tetragonal ThCs₂I₂Br₄ (I4/mmm) was studied in BEEF-vdW, where its energy of formation equals -1.97 eV/atom.
In6AsSb5 (P-1) was studied in vdW-DF2, where its density of states within about 0.4 eV of the Fermi level equals 0.586 states/eV per atom.
Within r2SCAN, a Pb$_5$Se$_2$Te$_3$(100) slab (I4/mmm) (4.5 Å film) is found to have an ionization energy of 4.91 eV.
Within mBEEF, HfZr$_2$Cu (P4/mmm) (remark: doubtful: it includes the strain energy of another functional's geometry) is found to have an energy of formation of -0.11 eV/atom.
The (001) surface of Ba2MgO3 (C2/c) (6.2 Å film) was studied in r2SCAN+D3(BJ), where its electron affinity equals 1.25 eV.
a Nb$_5$Mn$_4$Ru(110) slab (P4/mmm) (4.3 Å film) was studied in PBEsol+DMFT, where its largest lasting moment of a d shell in the paramagnet equals 1.153 μB, its largest instantaneous moment of a d shell equals 2.295 μB and its mass enhancement of the quasiparticles equals 1.675.
Within r2SCAN+SOC, La4RuIr (Cmmm) is found to have an energy of formation of -0.47 eV/atom.
Within r2SCAN, TiTe$_4$ (P4/mcc) is found to have a density of states within about 0.2 eV of the Fermi level of 0.270 states/eV per atom.
The (110) surface of WPt5Cu4 (P4/mmm) (7.8 Å film) was studied in r2SCAN, where its work function equals 5.12 eV.
A phosphorus substitutional on sulfur (site 2 of 2) in SeS (P2$_1$2$_1$2$_1$) (1 in 16) was studied in rVV10, where its net spin moment of the cell equals 1 μB and its largest spin moment on one atom equals 0.225 μB.
The (100) surface of Ti4MoN4 (I4/m) (9.9 Å film) was studied in HSE06 (remark: doubtful: it includes the strain energy of another functional's geometry), where its surface energy equals 2.45 J/m2.
Within rev-vdW-DF2, an iron substitutional on germanium in ZrGeO$_4$ (I4$_1$/a) (1 in 8) (remark: doubtful: it includes the strain energy of another functional's geometry) is found to have a substitution energy of 2.31 eV.